Q: What does ωB97M-V/SMD//B3LYP-D4 give for the reaction of the HF2⁻ anion with SiF3–OSiF3 (model compound for SiO2) that cleaves the Si–O linkage in water (extra explicit waters: 3, etchant: 1 M, mechanism: associative) (remark: this method missed its lab check; the change with temperature is unreliable; rough, as its top isn't a saddle)?
A: The activation free energy at 80 °C (largest rise from the reactants or any earlier minimum) is 31.1 kJ mol⁻¹ and the log₁₀(k_TST/s⁻¹) per bond (80 °C, [etchant] = 1 M) is 8.3.

Task: estimate the ωB97M-V/SMD//B3LYP-D4 result for SiH(GeH3)2–OH + H2O (aqueous Si–O cleavage assisted by H3PO4, SiGe cluster model) (extra explicit waters: 3, etchant: 1 M, mechanism: associative) (remark: this method missed its lab check; the change with temperature is unreliable).
Answer: activation free energy at 80 °C (largest rise from the reactants or any earlier minimum) 78.1 kJ mol⁻¹, log₁₀(k_TST/s⁻¹) per bond (80 °C, [etchant] = 1 M) 1.3, activation free energy at 160 °C (largest rise from the reactants or any earlier minimum) 94.7 kJ mol⁻¹ and log₁₀(k_TST/s⁻¹) per bond (160 °C, [etchant] = 1 M) 1.5

Q: What does ωB97M-V/SMD//B3LYP-D4 give for the aqueous cleavage of the Si-Si bond of Si(SiH3)3-SiH3 (a cluster model of silicon) by water (helped by H3PO4) (3 further explicit waters, etchant at 1 mol/L, associative path) (remark: this method missed its lab check; the change with temperature is unreliable)?
A: The activation free energy at 80 °C (largest rise from the reactants or any earlier minimum) is 183.8 kJ mol⁻¹, the log₁₀(k_TST/s⁻¹) per bond (80 °C, [etchant] = 1 M) is -14.3, the activation free energy at 160 °C (largest rise from the reactants or any earlier minimum) is 198.9 kJ mol⁻¹ and the log₁₀(k_TST/s⁻¹) per bond (160 °C, [etchant] = 1 M) is -11.0.

Q: What does ωB97M-V/SMD//B3LYP-D4 give for the aqueous cleavage of the Si-O bond of Si(CH3)2(OH)-OSi(OH)3 (a cluster model of a low-k organosilicate) by water (helped by NH3) (3 further explicit waters, etchant at 1 mol/L, associative path) (remark: this method missed its lab check; the change with temperature is unreliable)?
A: The activation free energy at 80 °C (largest rise from the reactants or any earlier minimum) is 100.8 kJ mol⁻¹ and the log₁₀(k_TST/s⁻¹) per bond (80 °C, [etchant] = 1 M) is -2.0.

Q: What does ωB97M-V/SMD//B3LYP-D4 give for Si nitride Si-N bond cleavage by HF2⁻ (Si(OH)3-NHSiH3 cluster, aqueous phase) (extra explicit waters: 2, etchant: 1 M, mechanism: associative) (remark: this method missed its lab check; the change with temperature is unreliable; ωB97M-V's Si-N barriers are far below those from measured etch rates)?
A: The activation free energy at 80 °C (largest rise from the reactants or any earlier minimum) is 65.2 kJ mol⁻¹ and the log₁₀(k_TST/s⁻¹) per bond (80 °C, [etchant] = 1 M) is 3.2.

Task: estimate the ωB97M-V/SMD//B3LYP-D4 result for Si-Si bond cleavage by aqueous HF in the Si(OH)3-Si(SiH3)(GeH3)2 cluster model of SiGe (extra explicit waters: 3, etchant: 1 M, mechanism: associative) (remark: this method missed its lab check; the change with temperature is unreliable).
Answer: activation free energy at 80 °C (largest rise from the reactants or any earlier minimum) 65.2 kJ mol⁻¹ and log₁₀(k_TST/s⁻¹) per bond (80 °C, [etchant] = 1 M) 3.2

Q: What does ωB97M-V/SMD//B3LYP-D4 give for Si–N bond cleavage in the silicon oxynitride cluster model Si(OSiH3)2(NH2)-NHSiH3 by H2PO4⁻ in aqueous solution (extra explicit waters: 3, etchant: 1 M, mechanism: associative) (remark: this method missed its lab check; the change with temperature is unreliable; probably overstates the barrier, as another protonated group would leave first; ωB97M-V's Si-N barriers are far below those from measured etch rates)?
A: The activation free energy at 80 °C (largest rise from the reactants or any earlier minimum) is 52.4 kJ mol⁻¹, the log₁₀(k_TST/s⁻¹) per bond (80 °C, [etchant] = 1 M) is 5.1, the activation free energy at 160 °C (largest rise from the reactants or any earlier minimum) is 69.8 kJ mol⁻¹ and the log₁₀(k_TST/s⁻¹) per bond (160 °C, [etchant] = 1 M) is 4.5.

Q: What does ωB97M-V/SMD//B3LYP-D4 give for the aqueous cleavage of the Si-N bond of Si(SiH3)2(NH2)-NHSiH3 (a cluster model of silicon-rich nitride) by water (associative route in pure H₂O, 3 explicit waters in addition to the reactants) (remark: this method missed its lab check; the change with temperature is unreliable; ωB97M-V's Si-N barriers are far below those from measured etch rates)?
A: The activation free energy at 80 °C (largest rise from the reactants or any earlier minimum) is 87.5 kJ mol⁻¹, the lg(k/s⁻¹) per bond from Eyring theory in pure H2O at 80 °C is -0.1, the activation free energy at 160 °C (largest rise from the reactants or any earlier minimum) is 101.9 kJ mol⁻¹ and the lg(k/s⁻¹) per bond from Eyring theory in pure H2O at 160 °C is 0.7.

Task: estimate the ωB97M-V/SMD//B3LYP-D4 result for the aqueous cleavage of the Si-O bond of Si-OH at a corner of the cube Si8O12, whose other corners bear H (a cluster model of SiO2) by water (helped by H3PO4) (3 further explicit waters, etchant at 1 mol/L, associative path) (remark: this method missed its lab check; the change with temperature is unreliable).
Answer: activation free energy at 80 °C (largest rise from the reactants or any earlier minimum) 98.6 kJ mol⁻¹, log₁₀(k_TST/s⁻¹) per bond (80 °C, [etchant] = 1 M) -1.7, activation free energy at 160 °C (largest rise from the reactants or any earlier minimum) 117.3 kJ mol⁻¹ and log₁₀(k_TST/s⁻¹) per bond (160 °C, [etchant] = 1 M) -1.2

Task: estimate the ωB97M-V/SMD//B3LYP-D4 result for aqueous-phase hydrolytic Si–Br bond scission facilitated by HF in the SiH(SiH3)2–Br cluster representing a halogen-etched Si surface (extra explicit waters: 3, etchant: 1 M, mechanism: associative) (remark: this method missed its lab check; the change with temperature is unreliable; counts from a minimum that may not be reached; rough, as its top isn't a saddle).
Answer: Δ‡G at 80 °C (greatest increase from the reactants or any preceding local minimum, counting those off the path) 40.8 kJ mol⁻¹

Q: What does ωB97M-V/SMD//B3LYP-D4 give for the aqueous cleavage of the Si-Si bond of Si(OH)-Si across the dimer of a nine-atom cage cut from Si(100) and capped with H (a cluster model of silicon) by F⁻ (extra explicit waters: 3, etchant: 1 M, mechanism: associative) (remark: this method missed its lab check; the change with temperature is unreliable)?
A: The activation free energy at 80 °C (largest rise from the reactants or any earlier minimum) is 47.2 kJ mol⁻¹ and the log₁₀(k_TST/s⁻¹) per bond (80 °C, [etchant] = 1 M) is 5.9.

Task: estimate the ωB97M-V/SMD//B3LYP-D4 result for the breaking of the germanium–germanium bond in GeH(GeH3)(OH)-GeH3 (a molecular model of germanium) by the HF2⁻ anion with the NH4⁺ cation in water (microsolvated by 3 additional H2O, c(preassociated etchant) = 1 mol/L, direct path without an adduct) (remark: this method missed its lab check; the change with temperature is unreliable; a lower path may exist; ωB97M-V's barriers for Ge and SiGe are far above those from measured etch rates).
Answer: activation free energy at 80 °C (largest rise from the reactants or any earlier minimum) 146.5 kJ mol⁻¹ and per-bond log10 TST rate (rate in s⁻¹) for 1 M preassociated etchant at T = 80 °C -8.8

Task: estimate the ωB97M-V/SMD//B3LYP-D4 result for the breaking of the Al-N bond in a cluster model of AlN, Al(OH)F(H2O)-NHAl(OH)2(H2O), on reaction with HCl in the aqueous phase (via initial addition of the incoming ligand to the metal, 1 M etchant as a preformed complex, 3 added explicit waters) (remark: this method missed its lab check; the change with temperature is unreliable; the metal has fewer neighbors than in many solids, so may react far more easily than its film; the metal may hold too few waters; ωB97M-V's barriers on metals are below measured ones; forms with a further bridge, which can be much lower, were left out).
Answer: activation free energy at 80 °C (largest rise from the reactants or any earlier minimum) 87.9 kJ mol⁻¹ and per-bond log10 TST rate (rate in s⁻¹) for 1 M preassociated etchant at T = 80 °C -0.1

Q: What does ωB97M-V/SMD//B3LYP-D4 give for the aqueous cleavage of the Si-N bond of Si(OSi(OH)3)(OH)2-NHSiH3 (a cluster model of nitride with silica on it) by OH⁻ with N(CH3)4⁺ (3 further explicit waters, etchant at 1 mol/L, its parts already together, associative path) (remark: this method missed its lab check; the change with temperature is unreliable; ωB97M-V's Si-N barriers are far below those from measured etch rates)?
A: The activation free energy at 80 °C (largest rise from the reactants or any earlier minimum) is 54.6 kJ mol⁻¹ and the per-bond log10 TST rate (rate in s⁻¹) for 1 M preassociated etchant at T = 80 °C is 4.8.

Q: What does ωB97M-V/SMD//B3LYP-D4 give for the Si(NH2)3-NH2 + H2O reaction in aqueous solution (Si–N cleavage, silicon nitride cluster model) (associative route in pure H₂O, 6 explicit waters in addition to the reactants) (remark: this method missed its lab check; the change with temperature is unreliable; ωB97M-V's Si-N barriers are far below those from measured etch rates)?
A: The activation free energy at 80 °C (largest rise from the reactants or any earlier minimum) is 80.2 kJ mol⁻¹, the lg(k/s⁻¹) per bond from Eyring theory in pure H2O at 80 °C is 1.0, the activation free energy at 160 °C (largest rise from the reactants or any earlier minimum) is 94.0 kJ mol⁻¹ and the lg(k/s⁻¹) per bond from Eyring theory in pure H2O at 160 °C is 1.6.

Task: estimate the ωB97M-V/SMD//B3LYP-D4 result for the aqueous cleavage of the Si-O bond of Si(CH3)F2-OSiH3 (a cluster model of a low-k organosilicate) by acid hydrolysis with H3O⁺ (3 further explicit waters, etchant at 1 mol/L, associative path) (remark: this method missed its lab check; the change with temperature is unreliable; probably too high, as the hydronium must stay beside the bond).
Answer: activation free energy at 80 °C (largest rise from the reactants or any earlier minimum) 109.0 kJ mol⁻¹, log₁₀(k_TST/s⁻¹) per bond (80 °C, [etchant] = 1 M) -3.3, activation free energy at 160 °C (largest rise from the reactants or any earlier minimum) 125.8 kJ mol⁻¹ and log₁₀(k_TST/s⁻¹) per bond (160 °C, [etchant] = 1 M) -2.2